First-principles data

With r2SCAN meta-GGA, we obtain for Zr2SnPtSe4Te4 (Cm) (remark: doubtful: it includes the strain energy of another functional's geometry) a ΔH_f of -0.79 eV/atom.